ZnSn₄ (Ccce, no. 68); SG4 (remark: doubtful); density of states within about 0.2 eV of the Fermi level: 0.407 states/eV per atom
Au₂Ag₆Sb (010) surface (Immm, no. 71), slab thickness = 8.7 Å; PBEsol; density of states within about 0.2 eV of the Fermi level: 0.299 states/eV per atom
Nb₅Cr (Cmmm, no. 65); rVV10; density of states within about 0.2 eV of the Fermi level: 1.278 states/eV per atom
Hf2Cu2Ga (P4/mbm), (100) surface, 13.0 Å film; PBEsol; density of states within about 0.2 eV of the Fermi level: 0.643 states/eV per atom
6R-CaSi₂ (112̄0) surface (R3̄m, no. 166), slab thickness = 5.8 Å; r2SCAN; density of states within about 0.2 eV of the Fermi level: 0.460 states/eV per atom
Ti5Ir6Zn (Immm), (001) surface, 6.2 Å film; r2SCAN; density of states within about 0.2 eV of the Fermi level: 0.897 states/eV per atom
L10 AuCu (P4/mmm); PBEsol; density of states within about 0.2 eV of the Fermi level: 0.292 states/eV per atom
NiI₃ (R3̄, no. 148), ultrathin sheet, layer number N = 1; r2SCAN+rVV10 (remark: doubtful: the cells may differ in a second way, such as a distortion that only some of them made, so their differences needn't come from the stated change); density of states within about 0.2 eV of the Fermi level: 0.790 states/eV per atom